DFT results

Q: What does LDA give for the Sn(Ge) defect (site 1 of 3) in Ca2Ir3NiGe4 (C222) (1 of 12 replaced)?
A: The electronic DOS in a window of about ±0.4 eV centered on the Fermi energy is 0.561 states/eV per atom.

Task: estimate the PBEsol result for neutral vanadium on the germanium site (next to 5 Ge, 3 Mo and 2 V) in V2MoGe6 (C222) (36-atom supercell).
Answer: electronic DOS in a window of about ±0.4 eV centered on the Fermi energy 0.508 states/eV per atom

Q: What does r²SCAN+rVV10 give for the Sc(Rh)[0] defect in Sc2Rh4Cu2B (I4/mmm) (36-atom supercell)?
A: The electronic DOS in a window of about ±0.4 eV centered on the Fermi energy is 0.261 states/eV per atom.

Task: estimate the HISS result for the C(N)[0] defect in Ti8C3N2 (C2/m) (26-atom supercell).
Answer: electronic DOS in a window of about ±0.4 eV centered on the Fermi energy 0.327 states/eV per atom

Task: estimate the r2SCAN result for Zr6NbC7 (R-3m).
Answer: electronic DOS in a window of about ±0.4 eV centered on the Fermi energy 0.196 states/eV per atom

Task: estimate the AM05 result for the Se(P) defect in Ca2Cu4Si3P (P4mm) (1 of 4 replaced).
Answer: electronic DOS in a window of about ±0.4 eV centered on the Fermi energy 0.253 states/eV per atom

Q: What does SCAN+rVV10 give for Ni substituting for Co (site 8 of 9) in Co9Ag7 (P3m1) (11.1% Ni)?
A: The electronic DOS in a window of about ±0.4 eV centered on the Fermi energy is 0.659 states/eV per atom, the spin polarization P close to the Fermi level is -59.77 %, the total magnetization of the cell is 15.77 μB and the maximum atom-resolved spin moment is 2.047 μB.

Task: estimate the r2SCAN result for Y2Rh3Cu (R-3m).
Answer: electronic DOS in a window of about ±0.4 eV centered on the Fermi energy 0.690 states/eV per atom

Q: What does PBEsol give for VRu2Zn (Immm)?
A: The electronic DOS in a window of about ±0.4 eV centered on the Fermi energy is 0.820 states/eV per atom, the arithmetic mean of the Voigt and Reuss shear moduli is 89.09 GPa, the aggregate Young's modulus Y (VRH) is 239.3 GPa, the Poisson's ratio from the Hill-averaged bulk and shear moduli is 0.343, the longitudinal sound velocity v_l (polycrystalline) is 6.070 km s⁻¹ and the transverse acoustic velocity v_T in polycrystalline form is 2.967 km s⁻¹.

Q: What does PBEsol give for Au6Zn8Sn (R-3)?
A: The electronic DOS in a window of about ±0.4 eV centered on the Fermi energy is 0.256 states/eV per atom.

Q: What does optB88-vdW give for the Nb(In) defect in Pd3In (Pm-3m) (1 of 8 replaced)?
A: The electronic DOS in a window of about ±0.4 eV centered on the Fermi energy is 0.620 states/eV per atom.

Task: estimate the r2SCAN result for the v(Cu)[0] defect (site 2 of 3) in La4Cu3Bi8 (P-4m2) (30-atom supercell).
Answer: electronic DOS in a window of about ±0.4 eV centered on the Fermi energy 0.402 states/eV per atom

Task: estimate the r2SCAN result for ZrTi6Sb6 (P6/mmm).
Answer: electronic DOS in a window of about ±0.4 eV centered on the Fermi energy 0.522 states/eV per atom

Q: What does r2SCAN give for the B(i)[0] defect in SrPtAl2 (R-3m) (32-atom supercell)?
A: The electronic DOS in a window of about ±0.4 eV centered on the Fermi energy is 0.413 states/eV per atom.

Task: estimate the PBEsol result for Ag substituting for Pd in Co5Pd (P-3m1) (12.5% Ag).
Answer: electronic DOS in a window of about ±0.4 eV centered on the Fermi energy 0.977 states/eV per atom, spin polarization P close to the Fermi level -50.19 %, total magnetization of the cell 66.86 μB and maximum atom-resolved spin moment 1.805 μB

Q: What does PBEsol give for a neutral H interstitial in ZrNbMoN3 (P-3m1) (48-atom cell)?
A: The electronic DOS in a window of about ±0.4 eV centered on the Fermi energy is 0.376 states/eV per atom.

Task: estimate the MS1 result for WC-type TaN.
Answer: electronic DOS in a window of about ±0.4 eV centered on the Fermi energy 0.043 states/eV per atom

Q: What does AM05 give for Pd (Fm-3m)?
A: The electronic DOS in a window of about ±0.4 eV centered on the Fermi energy is 1.802 states/eV per atom.

Task: estimate the r²SCAN+D3(BJ)-ATM result for the O(i)[0] defect in PtAu2Cu3 (C2/m) (36-atom supercell).
Answer: electronic DOS in a window of about ±0.4 eV centered on the Fermi energy 0.320 states/eV per atom

Task: estimate the PBEsol result for Nb substituting for Zr in ZrMoAl6 (P4/mmm) (1 in 4).
Answer: electronic DOS in a window of about ±0.4 eV centered on the Fermi energy 0.390 states/eV per atom

Task: estimate the PBEsol result for La2AuZn4Al3 (P-4m2).
Answer: electronic DOS in a window of about ±0.4 eV centered on the Fermi energy 0.498 states/eV per atom

Task: estimate the r²SCAN+D3(BJ) result for Ga3Al3NAs5 (Pm).
Answer: electronic DOS in a window of about ±0.4 eV centered on the Fermi energy 0.019 states/eV per atom

Task: estimate the PBEsol result for the v(Sr)[0] defect in SrAl3Si (I4mm) (45-atom supercell).
Answer: electronic DOS in a window of about ±0.4 eV centered on the Fermi energy 0.355 states/eV per atom

Q: What does optPBE-vdW give for a rhenium substitutional on tin in RhSn2 (I4/mcm, tetragonal) (1 in 16)?
A: The electronic DOS in a window of about ±0.4 eV centered on the Fermi energy is 0.533 states/eV per atom.

Q: What does GAM give for HfZr2ZnP (Cmc21) (remark: doubtful: it relaxed to a cell whose proportions differ from the given one's by over 8%)?
A: The electronic DOS in a window of about ±0.4 eV centered on the Fermi energy is 0.690 states/eV per atom and the alloy formation enthalpy from the Cmcm parent compounds Zr3ZnP and Hf3ZnP is -3.726 meV per atom.

Q: What does r2SCAN give for the Pt(Ag) defect in La6AgGa (C2/m) (1 of 4 replaced)?
A: The electronic DOS in a window of about ±0.4 eV centered on the Fermi energy is 1.128 states/eV per atom.

Q: What does HSE12s give for the Ru(Al) defect (site 2 of 2) in D022 VAl3 (1 of 27 replaced)?
A: The electronic DOS in a window of about ±0.4 eV centered on the Fermi energy is 0.355 states/eV per atom.

Q: What does HSE06 give for Ag4CuIn (P4/mmm)?
A: The electronic DOS in a window of about ±0.4 eV centered on the Fermi energy is 0.255 states/eV per atom.

Task: estimate the vdW-DF-cx result for W substituting for Cr in VCr4Al (F-43m) (1 in 16).
Answer: electronic DOS in a window of about ±0.4 eV centered on the Fermi energy 0.639 states/eV per atom

Task: estimate the HSE06 result for SrPd6Sb4 (P-6m2).
Answer: electronic DOS in a window of about ±0.4 eV centered on the Fermi energy 0.352 states/eV per atom

Task: estimate the PBEsol result for ordered Sr0.375Ca0.625 (Cmmm).
Answer: electronic DOS in a window of about ±0.4 eV centered on the Fermi energy 1.274 states/eV per atom, arithmetic mean of the Voigt and Reuss shear moduli 7.40 GPa, aggregate Young's modulus Y (VRH) 19.13 GPa and Poisson's ratio from the Hill-averaged bulk and shear moduli 0.292

Task: estimate the HISS result for the Li(Pd) defect (site 3 of 4) in Ti2Pd9Ge (P4/mmm) (1 of 36 replaced).
Answer: electronic DOS in a window of about ±0.4 eV centered on the Fermi energy 0.225 states/eV per atom